{"compound": "MnFeCo6", "space_group": "P4/mmm", "method": "DFT (LDA)", "remark": "doubtful", "heat of formation [eV/atom]": -0.01}